{"compound": "near-interfacial H_i defect in an a-Al2O3/a-SiO2 stack", "system": "within amorphous Al2O3, 2.1 Å off interface 1, attached to 1 O in charge state q = +1, to 2 Al in charge state q = -1", "method": "r2SCAN meta-GGA", "remark": "one site in one model; a metastable level in HSE06; its depth differs with its charge; the same calculation in HSE06 missed its lab check", "+1/0 trap level above the valence band edge of amorphous Al2O3 [eV]": 3.84, "0/-1 trap level above the valence band edge of amorphous Al2O3 [eV]": 1.18}